Calculated properties

cubic YbPt2 [Fd-3m] | r2SCAN+D4 | net moment: 0.00 μB per atom
tetragonal In2TeSe2 [I41md] | r2SCAN+rVV10 | mean electron mass: 0.21 electron masses
LaNi5H6 [P3m1] | r²SCAN | volume: 8.6 Å³ per atom
rhombohedral BeTi3N4 [R3m] | r²SCAN | computed band gap: 0.00 eV
orthorhombic NaAcTi2O6 [Amm2] | rev-vdW-DF2 | volume: 12.0 Å³ per atom
cubic La4Bi3 [I-43d] | r²SCAN | volume: 34.9 Å³ per atom
TlBi3O4Cl2 [Amm2] | r²SCAN | volume: 20.1 Å³ per atom
cubic Cu2ZrGa [Fm-3m] | PBE | volume: 15.2 Å³ per atom
trigonal KLiSiF6 [P-31c] | r²SCAN | electronic permittivity: 1.80
orthorhombic ZrGeH [Cmcm] | r²SCAN | volume: 13.5 Å³ per atom
orthorhombic CdInBr3 [Pnma] | HSE06 | computed band gap: 1.84 eV
trigonal Al2UO6 [P-31m] | r²SCAN | volume: 10.4 Å³ per atom
monoclinic KGeBrF2 [P21/m] | r²SCAN | density: 3.11 g/cm³ | energy above competing phases: 53 meV/atom | cohesive energy: 3.70 eV/atom
rhombohedral NiAlSi2 [R-3m] | r2SCAN+rVV10 | energy of formation: -0.38 eV per atom
tetragonal LiGe [I4mm] | r²SCAN | energy of formation: -0.11 eV per atom
orthorhombic BaSrPb [Pnma] | a learned potential, at 300 K with vibrations, on a structure that the potential relaxed and DFT didn't | volume at 300 K with vibrations by a learned potential: 41.27 Å³ per atom